Computed values

Formula & Case & Functional & Remark & Length of the shortest zirconium–oxygen bond [Å] & d$_{max}$(Zr–O) [Å] & Distance from surface Zr to the bonded N atom of the adsorbate [Å] \\
\hline
hydroxyl-covered monoclinic ZrO$_{2}$(-111) with a bridging OH density of 4.5 × 10¹⁴ cm⁻² & surface Zr atom (bonded to 6 O, and to N of the adsorbate; 1.5 Å below the adsorbate-free surface's top heavy atom; one of 2 alike) beside the adsorbed product of the step O-Zr(NMe2)3* + O3 → O-Zr(NMe2)2(NMeCH2-OOOH)* (earlier: Zr(NMe2)4 binds at O-H and loses NMe2 as HNMe2), coverage 0.75 per nm² & r2SCAN+rVV10 & the product may have lower forms & 2.07 & 2.30 & 2.46 \\